With TM, we obtain for Cd4MnSe4Te (space group I-4) a net spin moment of 0.50 μ_B/atom.